Calculated properties

At the HSE06 level, Sn on Hf's site next to interstitial Li in monoclinic HfO2 (space group P21/c) (in its lowest form at each charge) (remark: not checked against measurements) shows a transition level above valence band (+1/-1) of 4.28 eV, a pressure coefficient of the transition level's height above the valence band (+1/-1) of 40 meV/GPa and a pressure coefficient of the transition level's depth below the conduction band (+1/-1) of -40 meV/GPa.
According to r²SCAN, Hf on Al's site next to a vacancy of Al in wurtzite AlN (space group P63mc) (charge -2, atom: N with 3 Al at 1.78 to 1.80 Å, 2.1 Å from the defect) has a Bader charge of N (ground state) of -2.32 e and a change in the Bader charge of N (from the perfect crystal) of 0.08 e.
According to r²SCAN ΔSCF, a hydroxyl's O at interstitial H (charge +1) in amorphous multicomponent oxide with In, Ga and Zn cations in a mole ratio of 2:2:1 (remark: a learned potential made the glass; some sites include a lasting rearrangement of the glass) has a scatter (1σ) of the core-level O 1s binding-energy shift (over 33 sites) of 0.40 eV.
According to rev-vdW-DF2, (CH3)3CNH2 adsorbed on Mo(110) precovered with 1.1 PhMe per nm² (periodic surface cell of 1.75 square nanometres) (remark: this method missed its lab check on clean surfaces) has an adsorption energy (negative if bound) of -1.20 eV.
According to PBEsol, a lone Co adatom on the H-terminated diamond(111) surface, one H per top-layer C atom (remark: the same calculation in r2SCAN+rVV10 missed its lab check on barriers; it has partly or wholly broken a bond of the surface) has a hopping diffusion barrier in the easiest direction of 0.799 eV.
At the RPBE//rev-vdW-DF2 level, the reaction O3* → O2* + O* on Rh(211) precovered with 1.7 hfac per nm² (1.78 nm² cell, hfac: hexafluoroacetylacetonate) (remark: it may split as it lands; the layer has a lower arrangement that the search missed; the search may have missed a lower arrangement of the layer) shows an activation barrier from the adsorbed reactant of 0.01 eV.
At the r²SCAN+rVV10 level, a surface N atom (bonded to H and 2 Si; 0.4 Å below the adsorbate-free surface's top heavy atom; one of 3 alike) beside reacted SiMe4 (split into C4H9Si (on Si) and 3 × H (on N)) on pristine β-Si₃N₄(0001) (θ = 0.67 nm⁻²) (remark: the surface is metastable, as it has a lower form; other products may be lower) shows a bond length N-H of 1.01 Å and a bond length N-Si of 1.70 Å.
According to r²SCAN+rVV10, a surface Si atom (bonded to 4 Ni, and to Cl and Nb of the adsorbate; 0.2 Å above the adsorbate-free surface's top heavy atom) beside reacted NbCl5 (split into Cl3Nb (on Ni and Si), Cl (on Si) and Cl (on Ni and Si)) on clean NiSi(010) (Pnma setting, b the shortest axis) (θ = 0.89 nm⁻²) (remark: the thin slab distorts; the surface is metastable, as it has a lower form; other products may be lower) has a shortest bond length Si-Ni of 2.38 Å, a longest bond length Si-Ni of 2.74 Å, a bond length Si-Cl (to the adsorbate) of 2.22 Å and a bond length Si-Nb (to the adsorbate) of 2.61 Å.
At the HSE06 ΔSCF on r²SCAN geometries level, an In atom (with a share of the trapped electrons; neighbours O at 2.15, 2.17, 2.35 and 2.47 Å; nearest metal Zn at 2.82 Å; 6.72 Å from the defect) at interstitial H (charge -1; as a hydroxyl; nearest metals Zn at 2.5 Å, In at 2.5 Å, Zn at 2.5 Å, In at 2.9 Å and Zn at 3.1 Å) in amorphous indium zinc oxide with an atomic In:Zn ratio of 2:1 (remark: not checked against measurements; a learned potential made the glass; it may ionize in a larger cell; metals trap two of the electrons, and in HSE06 such forms are almost never as stable as charge +1; without the cell's charged background, about 0.2 eV higher per unit of positive charge) shows a core-level In 3d binding-energy shift (relative to its element's mean in the defect-free film) of -0.82 eV.
According to r²SCAN+rVV10, the reaction In-O + HCl → In-Cl + H-O of one molecule with one In-O bond in non-crystalline InGaZnO₄ (at one 2.09 Å bond picked for a low transition state and for a low product, with the attacked In bonded to 5 O, and the leaving O to 1 Zn and 2 In at angles of 93° and 132° to the bond, before the molecule comes) (remark: a learned potential made the glass) has a Bader charge of the attacked In of 1.92 e and a Bader charge of the leaving O of -1.24 e.
At the LC-ωPBE-D3(BJ)/SMD//B3LYP-D4 level, the aqueous cleavage of the Si-Si bond of SiH-Si at a corner of a ten-atom cage cut from silicon and capped with H, as on a (111) face (a cluster model of silicon) by OH⁻ (3 further explicit waters, etchant at 1 mol/L, associative path) (remark: this method missed its lab check) shows a Gibbs energy barrier at 25 °C (largest rise from the reactants or any minimum reached first) of 76.2 kJ/mol and a log10 of the Eyring rate per bond in s⁻¹ (25 °C, 1 mol/L of etchant) of -0.6.
At the r²SCAN+rVV10 on rev-vdW-DF2 geometries level, an ordered monolayer of the sulfonic acid C12H26O3S (R-SO3H → RSO3* + H*, R = dodecyl, H* on a surface anion) on bare β-Ga2O3(010) (4.37 molecules per nm², 3 per cell) (remark: not checked against measurements; the uncoated surface has a lower, rebuilt form) shows a reaction energy per molecule (from the uncoated surface and the gas, negative if favourable) of -3.95 eV.
According to r²SCAN, Alᵢ diffusion in hafnium diboride (space group P6/mmm, #191) (remark: not checked against measurements) has a migration barrier (in all three dimensions) of 4.33 eV, an energy of the true interstitial above the lowest form, where it takes a host atom's site of 4.01 eV and a migration barrier as a true interstitial, never resting on a host atom's site of 0.33 eV.
According to HSE06 on r²SCAN geometries, a Ga atom (bonded to 4 O at 1.83 to 1.88 Å) (the 2nd highest in coupling of 3 such) in amorphous In-Ga oxide (In:Ga = 1:1) (defect-free, quenched sample 8) (remark: such values missed their lab check; a learned potential made the glass) has a quadrupole coupling C_Q of ⁷¹Ga of 17.6 MHz.
At the r²SCAN on HSE06 geometries level, a F-for-O substitution adjacent to a Mg-for-Al substitution in sapphire (alumina) (charge -1, spin 1/2, about C1 symmetry, nucleus: Mg with 1 F at 1.94 Å and 5 O at 1.95 to 2.16 Å, part of the defect, 3.49 Å from the atom with the most spin) (remark: this charge is never the stable one) shows a quadrupole coupling eQVzz/h of ²⁵Mg of 7.67 MHz and a net spin on the atom (in its Voronoi cell) of 0.047 electrons.
According to HSE06, a F-for-O substitution adjacent to an Y-for-Zr substitution in m-zirconia (charge -1, spin 1/2, on the O site with 3 Zr at a mean 2.09 Å, about C1 symmetry, nucleus: Zr with 7 O at 2.05 to 2.30 Å, 3.31 Å from the atom with the most spin) (remark: hardly checked against measurements for such a metal; much of the isotropic part may be the PAW potential's error; the isotropic part is numerically unsure by about 3 MHz; the orbital term is left out, and may be large; the isotropic part lacks core polarization) has a principal ⁹¹Zr hyperfine value (smallest in size) of 6.67 MHz, a principal ⁹¹Zr hyperfine value (middle in size) of 10.8 MHz and a principal ⁹¹Zr hyperfine value (largest in size) of 13.5 MHz.
According to HSE06 on r²SCAN geometries, an O atom (bonded to 2 Ga and 2 Zn; 2.59 Å from the defect) at an O vacancy holding two H (charge +2; as one H on metal and a hydroxyl; the missing O was bonded to 2 Ga and 1 Zn; nearest metals Ga at 1.8 Å, Ga at 2.1 Å, Zn at 2.5 Å, Ga at 2.9 Å and Ga at 3.1 Å) in amorphous gallium zinc oxide with an atomic Ga:Zn ratio of 5:1 (remark: such values missed their lab check; a learned potential made the glass) has a quadrupole coupling C_Q of ¹⁷O of 3.60 MHz.
According to PBE0-D3(BJ)//ωB97X-D3(BJ), the gas-phase ion-pair formation e⁻ + Ni(OH)(hfac) → Ni(OH)⁺ + hfac⁻ + e⁻ (hfac: hexafluoroacetylacetonato) (remark: not checked against measurements) has a thermochemical threshold energy at 0 K of 8.72 eV.
At the LAK on r²SCAN geometries level, an In atom (bonded to 5 O; to 6 O without the defect; 3.36 Å from the defect) at an O vacancy holding two H (charge 0; as two H on metals; the missing O was bonded to 2 In and 2 Ga; nearest metals Ga at 1.8 Å, In at 2.3 Å, Ga at 2.5 Å, In at 2.6 Å and Ga at 3.5 Å) in amorphous indium gallium oxide with an atomic In:Ga ratio of 3:1 (remark: such values missed their lab check, which had only other elements; a learned potential made the glass) shows a quadrupole coupling C_Q of ¹¹⁵In of 271 MHz.
At the r²SCAN+rVV10 level, the reaction Al-O-H* + SiMe3(NMe2) → Al-O-SiMe3* + HNMe2 (next cycle's ligand exchange; following O-H* + AlMe3 → O-AlMe2* + CH4 and then O-AlMe2* + H2O → O-AlMe(OH)* + CH4 and then O-AlMe(OH)* + H2O → O-Al(OH)2* + CH4; the grafted Al is bonded to one O and one OH of the surface) on OH-terminated α-cristobalite SiO₂(101) with 4.9 OH nm⁻² as single silanols (computational cell spanning 1.63 nm^2) (remark: not checked against measurements; includes a rearrangement of the surface; the starting surface has a lower form) shows an adsorption energy before reaction (negative if bound) of -1.27 eV.
At the ωB97M-V/C-PCM//B3LYP-D4 level, the aqueous cleavage of the Si-O bond of Si((CH2)3NH2)(OH)2-OSiH3 (a cluster model of a low-k film or a silane's monolayer) by water (helped by H3PO4) (3 further explicit waters, etchant at 1 mol/L, associative path) (remark: this method missed its lab check) shows a Gibbs energy barrier at 25 °C (largest rise from the reactants or any minimum reached first) of 68.6 kJ/mol and a log10 of the Eyring rate per bond in s⁻¹ (25 °C, 1 mol/L of etchant) of 0.8.
According to HISS, a Te monovacancy in sphalerite-type cadmium telluride (total spin moment of 1 μB in the +1 charge state and 0 μB in the 0 charge state) (remark: one charge is never the lowest (negative U); one vibration describes it poorly; such values missed their lab check) has a Huang Rhys factor (charge +1, from the geometry of charge 0) of 150, an effective phonon energy (charge +1, along the +1/0 configuration coordinate) of 5 meV, a Huang Rhys factor (charge 0, from the geometry of charge +1) of 86 and an effective phonon energy (charge 0, along the +1/0 configuration coordinate) of 14 meV.
According to r²SCAN, Ta substituting for Al at the Σ5 (310)[001] symmetric tilt grain boundary in θ-CuAl2 (2.2 solute atoms per nm²) (remark: may include another fault beside the boundary) has a shortest Ta-Al distance of 2.69 Å, a shortest Ta-Cu distance of 2.90 Å, a Bader charge of the Ta solute of -0.28 e and an expansion normal to the boundary, relative to the clean one of -0.03 Å.
According to r²SCAN+rVV10, a gain peak (mostly the O-H stretch of OH bonded to Ga; the higher in wavenumber of 2 such) in the infrared difference spectrum (after less before, reacting groups only, field normal to the surface, 20 cm-1 line width) of the step O-H* + MoO2Cl2 → O-MoO2Cl* + HCl on GaAs(110) with 1 ML OH atop surface Ga and 1 ML H atop surface As (one per site) (slab model with a cell area of 1.4 nm²) (remark: not checked against measurements; the product may have lower forms) has an infrared intensity gained (per cell, as that of one line of the same height) of 12 km/mol.
According to binary-encounter-Bethe (BEB) theory on G0W0 levels//ωB97X-D3(BJ), gaseous BH(AsH3) (name: (arsine)hydridoboron) (remark: not checked against measurements; a ground state's spin is unsure; a species has a lower, rearranged form) has an electron energy at the peak of the ionization cross section of 56 eV.
At the DD-RSH-CAM level, a H-for-Te substitution in rhombohedral bismuth telluride (space group R3̄m, #166) (site 6c, coordination 3 Bi + 2 Te, d_mean = 3.36 Å) (remark: a charge may not be stable; this method missed its lab check) shows a highest stable charge of 1 e and a lowest stable charge of -3 e.
According to HISS, an O-for-N substitution adjacent to a S-for-N substitution in wurtzite gallium nitride (total spin moment of 1 μB in the +1 charge state and 0 μB in the 0 charge state) (remark: one charge is never the lowest (negative U); the pair isn't bound at some charges; such values missed their lab check) has a vertical photoionization energy (electron release from charge 0) of 2.13 eV and a vertical emission energy if radiative (hole capture at charge 0) of 1.93 eV.
According to r²SCAN, silicon carbide (space group F4̄3m, #216) (compressed along the [110] axis, cell otherwise free to relax) (remark: not checked against measurements; in r2SCAN an instability sets in before the peak) has an ideal compressive strength (first peak of the true stress) of 142.2 GPa, an engineering compressive strain at the peak stress of 20 % and a ratio of the ideal strength to the Young's modulus of 0.289.
At the ωB97M-V/SMD//B3LYP-D4 level, Ge–Si oxidation by H₂SO₅(aq) in SiGe modeled as the GeH₂(OH)-SiH₃ cluster (1 mol dm⁻³ preassociated etchant, 3 further water molecules treated explicitly, oxidation in more than one elementary step) (remark: this method missed its lab check; in ωB97M-V/SMD it lies below a neighboring minimum, so is no barrier from that side) shows a Gibbs energy of the first transition state relative to the separated reactants (Si-O forms and 2 H transfers, 25 °C) of 69.8 kJ/mol.
At the rev-vdW-DF2//r²SCAN+rVV10 level, the removal of one surface atom as GeBr(g) on Ge(100)-(2×1), with one H on each dimer atom, after replacing 4.7 H per nm² by Br (1.28 nm² cell) (remark: not checked against measurements; an upper bound) shows a removal energy (at the easiest site found, with any ligands taken from the surface) of 3.97 eV.
According to rev-vdW-DF2, dissociation of adsorbed CH₂NH₂ into CH₂NH* and H* on Si-terminated Mo₅Si₃(110) (remark: not checked against measurements) has a reaction energy (each species adsorbed separately) of -0.69 eV.
At the PBEsol on HSE06 geometries level, a N-for-O substitution adjacent to a Si-on-Hf antisite defect in zircon-type hafnium silicate (charge 0, spin 1/2, about Cs symmetry, nucleus: O with 1 Si at 1.59 Å and 1 Hf at 1.99 Å, 2.83 Å from the atom with the most spin, mean of 2 alike) shows an isotropic ¹⁷O hyperfine coupling a of -2.00 MHz, an axial ¹⁷O hyperfine coupling b (A∥ = a + 2b) of -2.79 MHz, a quadrupole coupling eQVzz/h of ¹⁷O of -3.26 MHz and a net spin on the atom (in its Voronoi cell) of 0.015 electrons.